DFT results

At the r²SCAN+rVV10 level, the band of the Si-O stretch of O bonded to Si and Zn (mixed with the Zn-O stretch of O bonded to Si and Zn; one mode per cell) at the reacting site before the step Zn-O-H* + Hf(NMe2)4 → Zn-O-Hf(NMe2)3* + HNMe2 (earlier: ZnMe2 binds at O-H and loses Me as CH4, then H2O replaces the grafted group's Me with OH, releasing CH4) on α-cristobalite SiO2(101) surface with 4.9 single silanol groups per nm² (simulation cell of 1.6 nm²) (remark: such values missed their lab check in r2SCAN+rVV10) shows a harmonic wavenumber of 1080 1/cm and an ω_harm (D in place of H) of 1079 1/cm.